DFT results

bare a-Al₂O₃, one impact of a neutral 15 eV Ar atom, impact along the surface normal, aimed at 0.1 Å from the centre of the broadest gap between the top-lying atoms, b = 0.60 Å relative to O 1.6 Å below the top and b = 1.78 Å relative to Al 1.7 Å below the top, slab at 0 K, depths from the host's highest atom, sign negative above it
functional: r2SCAN molecular dynamics
remark: one trajectory, not a mean; a learned potential made the glass
projectile depth d(t = 110.6 fs): 0.39 angstrom
projectile depth d(t = 131.6 fs): -0.25 angstrom
projectile depth d(t = 149.6 fs): -0.86 angstrom
projectile depth d(t = 167.6 fs): -1.49 angstrom
projectile depth d(t = 185.6 fs): -2.12 angstrom

bare Si(100), with buckled dimers (p(2×2)), one impact of a neutral 25 eV C atom, incident along the normal, aimed at a point 0.1 Å from the highest Si atom, on a line that passes 0.10 Å from Si at the top and 1.82 Å from Si 1.4 Å below the top, slab at 0 K, depths below the host's highest atom, negative above it
functional: r2SCAN molecular dynamics
remark: one trajectory, not a mean
projectile depth d(t = 22.1 fs): -1.59 angstrom
projectile depth d(t = 29.5 fs): -2.17 angstrom